| Compound | Symmetry | Method | Hull distance [meV atom⁻¹] | E_coh [eV atom⁻¹] | Density [g/cm^3] |
|---|---|---|---|---|---|
| Na₆H₅Cl | C2/m, #12 | r2SCAN meta-GGA | 30 | 2.18 | 1.58 |